[r²SCAN] BP in P3̄m1: D_calc = 2.97 g/cm3, formation energy ΔEcp relative to the most competing phases = 93 meV per atom, cohesive energy per atom = 5.18 eV atom⁻¹, DOS(EF) = 0.09 per eV per atom [measured: BP (F-43m): cohesive energy 984 kJ/mol (heats of formation); BP (sphalerite, F-43m): density 2.97 g/cm³ (theoretical (X-ray) density)]
[GGA-PBE] Li₆BN₃ in R3̄c: D_calc = 1.89 g/cm3, formation energy ΔEcp relative to the most competing phases = 71 meV per atom, cohesive energy per atom = 3.76 eV atom⁻¹
[r2SCAN+rVV10] HgRb₂Se₂ in Ibam: D_calc = 5.05 g/cm3, cohesive energy per atom = 2.56 eV atom⁻¹
[r2SCAN+rVV10] K₄H₂S in R3̄m: D_calc = 1.46 g/cm3, formation energy ΔEcp relative to the most competing phases = 63 meV per atom, cohesive energy per atom = 2.29 eV atom⁻¹
[r2SCAN+U] TiMnO₄ in Pmmm: D_calc = 4.67 g/cm3
[GGA-PBE] Hf2Bi in I4/mmm: D_calc = 12.97 g/cm3, formation energy ΔEcp relative to the most competing phases = 83 meV per atom, cohesive energy per atom = 5.20 eV atom⁻¹, DOS(EF) = 0.87 per eV per atom
[GGA-PBE] Zr3FeB5 in Amm2: D_calc = 6.34 g/cm3, formation energy ΔEcp relative to the most competing phases = 171 meV per atom, cohesive energy per atom = 6.81 eV atom⁻¹, DOS(EF) = 0.45 per eV per atom
[r²SCAN] ordered Hg₀.₂Cd₀.₈O in C2: D_calc = 8.87 g/cm3, formation energy ΔEcp relative to the most competing phases = 14 meV per atom, cohesive energy per atom = 2.98 eV atom⁻¹
[r2SCAN+rVV10] Mn₂NiP₃O₉F₃ in P6₃mc: D_calc = 3.68 g/cm3, formation energy ΔEcp relative to the most competing phases = 20 meV per atom, cohesive energy per atom = 5.19 eV atom⁻¹
[r2SCAN+rVV10] RuLaI in P3̄m1: D_calc = 6.47 g/cm3, formation energy ΔEcp relative to the most competing phases = 102 meV per atom, cohesive energy per atom = 5.01 eV atom⁻¹, DOS(EF) = 0.56 per eV per atom
[r2SCAN+rVV10] Bi4Ti3O12 in Fmm2: D_calc = 7.97 g/cm3, formation energy ΔEcp relative to the most competing phases = 17 meV per atom, cohesive energy per atom = 5.45 eV atom⁻¹ [measured: density 7850 kg/m³]
[r²SCAN] CuMn2O4 in Imma: D_calc = 5.48 g/cm3, formation energy ΔEcp relative to the most competing phases = 7 meV per atom [measured: CuMn2O4 (Fd-3m): density 5270 kg/m³, or 5.27 g/cm³]